| formula | space group | functional | polycrystalline transverse sound velocity [km/s] | Debye temperature from elastic constants [K] |
|---|---|---|---|---|
| Cd6Se4TeS | C222 | PET-OMat-S (machine-learned potential) | 1.676 | 180.1 |
| Ir10NiPd | I4/mmm, no. 139 | PET-OMat-S (machine-learned potential) | 2.928 | 398.9 |
| Hf3TiNi2Si4 | Amm2, no. 38 | DFT (r2SCAN) | 3.413 | 456.4 |
| In4PAsBiSb | Pm, no. 6 | PET-OMAD-S (machine-learned potential) | 1.782 | 188.7 |
| SrZnOTe | Cmc2_1, no. 36 | DFT (PBEsol) | 2.065 | 241.5 |
| HfZr2Co | Cmc2_1, no. 36 | SevenNet-l3i5 (machine-learned potential) | 1.535 | 191.6 |
| Ta2V4RhNi | Pm, no. 6 | PET-OMat-S (machine-learned potential) | 2.880 | 393.7 |
| HgIn2PbI3Cl | Cm | PET-OMat-S+D3(BJ) (machine-learned potential) | 1.097 | 112.0 |
| CsPbInBrCl5 | P1, no. 1 | SevenNet-l3i5 (machine-learned potential) | 1.067 | 104.1 |
| MoPd7Rh | Fmm2, no. 42 | MACE-MPA-0 (machine-learned potential) | 2.487 | 334.7 |
| PtPd4Ag2Au2 | Immm, no. 71 | EAM (force field) | 1.690 | 227.3 |
| SrCaMo2O8 | I-4, no. 82 | DFT (PBEsol) | 2.775 | 387.1 |
| Na2AgAuPb2Se4 | P-1 | SevenNet-l3i5 (machine-learned potential) | 1.100 | 119.7 |
| Pd4Cd2Ag3 | Immm, no. 71 | MACE-MPA-0 (machine-learned potential) | 1.875 | 242.8 |
| Sc4Hf5ZrCo4 | P1, no. 1 | PET-OMat-S (machine-learned potential) | 1.974 | 245.8 |
| Rh4Bi3PS4 | R3, no. 146 | MACE-MPA-0+D3(BJ) (machine-learned potential) | 2.543 | 321.2 |
| Hf2Nb4C3 | C2/m, no. 12 | PET-OMat-S (machine-learned potential) | 2.632 | 356.8 |
| Sc6O4N | C2 | DFT (r2SCAN) | 4.805 | 690.3 |
| Ti12Sn3Pb | Imm2, no. 44 | PET-MAD-S 1.6 (machine-learned potential) | 2.092 | 267.3 |
| MnFe7B8 | Cm | PET-OMat-S (machine-learned potential) | 4.618 | 762.6 |
| Ba2Ga2Al2Se5S3 | P1, no. 1 | DFT (r2SCAN) | 2.109 | 229.7 |
| Sr2Ba3CaN2Sb2 | Fmmm | DFT (PBEsol) | 2.598 | 278.6 |
| IrSn2Pb2 | Pnc2, no. 30 | PET-MAD-S 1.6 (machine-learned potential) | 1.483 | 167.7 |
| MgCdAgInS4 | Cm | DFT (PBEsol) | 1.942 | 226.9 |